Simulation summary

| Crystal | Symmetry | System | Method | Remark | Result |
|---|---|---|---|---|---|
| β-Si3N4(0001) with 6.0 NH2 and 6.0 NH per nm² | - | band of the symmetric N-H stretch of weakly hydrogen-bonded NH2 bonded to Si (5 modes per cell) at the reacting site before the step N-MoF5* + N2H4 → N-MoF4(NHNH2)* + HF (earlier: MoF6 binds at N-H and loses F as HF; one surface proton had also moved), 1.5 nm² cell | rev-vdW-DF2 | such values missed their lab check in r2SCAN+rVV10 | harmonic wavenumber (intensity-weighted mean) 3410 cm-1 |
| α-cristobalite SiO2(101) surface with 4.9 single silanol groups per nm² | - | band of the O-H stretch of hydrogen-bonded OH bonded to Si (the lower in wavenumber of 2 such; one mode per cell) at the reacting site before the step Zr-O-H* + HfCl4 → Zr-O-HfCl3* + HCl (earlier: ZrCl4 binds at O-H and loses Cl as HCl, then H2O replaces the grafted group's Cl with OH, releasing HCl (three times)), 1.6 nm² supercell | r²SCAN+rVV10 | such values missed their lab check in r2SCAN+rVV10 | harmonic wavenumber 3334 cm-1; harmonic wavenumber with D in place of H 2434 cm-1 |
| H–Si(110) (one Si–H bond per surface Si) | - | band of the antisymmetric Si-C stretch of CH3 bonded to Si (mixed with the rock of CH3 bonded to Si; 2 modes per cell) at the reacting site after the step Si-H* + SiMe3(NMe2) → Si-SiMe3* + HNMe2, 1.3 nm² supercell | rev-vdW-DF2 | the product may have lower forms | harmonic wavenumber (intensity-weighted mean) 672 cm-1 |
| Co(0001) with no preadsorbed species | - | band of the in-plane vibration of H bonded to three Co (2 modes per cell) at the reacting site after the step aniline → NHPh* + H* (aniline dissociates at a bond to H), 0.8 nm² supercell | rev-vdW-DF2 | such values missed their lab check in r2SCAN+rVV10; the product may have lower forms | harmonic wavenumber (intensity-weighted mean) 854 cm-1 |
| α-Al2O3(0001) (hydroxylated, bridging OH: 15.3 nm⁻²) | - | band of the bend of CH bonded to two C (mixed with the C-C stretch of CH bonded to two C; the 4th highest in wavenumber of 9 such; one mode per cell) at the reacting site after the step O-H* + SiPh(OMe)3 → O-SiPh(OMe)2* + MeOH, 1.4 nm² supercell | r²SCAN+rVV10 | such values missed their lab check in r2SCAN+rVV10; the product may have lower forms | harmonic wavenumber 1093 cm-1; harmonic wavenumber with D in place of H 841 cm-1 |
| Ir(111) with no preadsorbed species | - | band of the Ir-H stretch of IrH bonded to 9 Ir and Si (one mode per cell) at the reacting site after the step SiH2Cl* → SiH2* + Cl* (earlier: SiH2Cl2 dissociates at its bond to Cl), 1.0 nm² supercell | r²SCAN+rVV10 | such values missed their lab check in r2SCAN+rVV10; one H had left the Si atom beforehand, which the equation doesn't show; the product may have lower forms | harmonic wavenumber 2156 cm-1; anharmonic wavenumber (Morse estimate) 2075 cm-1; harmonic wavenumber with D in place of H 1528 cm-1 |
| H-passivated Ge(100)-2×1 surface made up of H–Ge–Ge–H dimers | - | gain peak (mostly the umbrella of CH3 bonded to C) in the infrared difference spectrum (after less before, reacting groups only, field normal to the surface, 20 cm-1 line width) of the step Ge-H* + Hf(NEtMe)4 → Ge-Hf(NEtMe)3* + HNEtMe, 1.3 nm² supercell | r²SCAN+rVV10 | the product may have lower forms | harmonic wavenumber 1379 cm-1 |
| ZB indium monophosphide | - | phosphorus–phosphorus complex (P_{In}–P_{In}), charge -2, C1 symmetry, local vibrational mode: the 9th highest of 10 found about its light atoms, shared by the defect's P and P, in a phonon gap | r2SCAN | its lab check passed, but had no case like this; further local modes may be missing | harmonic wavenumber 222 cm-1 |
| 2H-aluminium nitride | - | nitrogen self-interstitial (N_{i}), charge -3, Cs symmetry, local vibrational mode: the only one found about its light atoms, mainly a stretch of Al-N | PBEsol at r²SCAN's lattice | - | harmonic wavenumber 944 cm-1 |
| Ru(0001) with no preadsorbed species | - | band of the skeletal bend at Si bonded to three C and three Ru (mixed with the symmetric Ru-Si stretch of Si bonded to three C and three Ru; Ru-C stretch of CH3 bonded to Ru and Si; one mode per cell) at the reacting site after the step SiHMe3 → SiMe3* + H*, 1.0 nm² supercell | rev-vdW-DF2 | such values missed their lab check in r2SCAN+rVV10; the product may have lower forms | harmonic wavenumber 326 cm-1 |
| wurtzite gallium mononitride | P63mc | phosphorus–beryllium complex (P_{N}–Be_{i}), charge +2, Cs symmetry, local vibrational mode: the highest of 6 | PBEsol at r²SCAN's lattice | - | harmonic wavenumber 763 cm-1 |
| bare Al(111) | - | band of the rock of CH2 bonded to C and Ru (mixed with the rock of CH3 bonded to C; C-C stretch of CH3 bonded to C; the higher in wavenumber of 2 such; one mode per cell) at the reacting site after the step Ru(dmbd)(CO)3 → Ru(dmbd)(CO)2* + CO* (dmbd = 2,3-dimethylbutadiene), 1.1 nm² cell | rev-vdW-DF2 | such values missed their lab check in r2SCAN+rVV10; the product may have lower forms | harmonic wavenumber 1169 cm-1 |